Simulation summary

formula, space group, method, remark, energy of mixing from TiSiO4 and SnSiO4 in the Pmmm structure [meV/atom]
TiSnSi2O8, "Pmmm, #47", DFT-r2SCAN, doubtful: the cell and its end members may not have kept one structure, 14.94